[rev-vdW-DF2] rhombohedral SnBiAsS (R3m, no. 160): volume = 26 Å³ per atom
[r2SCAN+U] orthorhombic LaCu2O4 (Pmmm, no. 47): volume = 13 Å³ per atom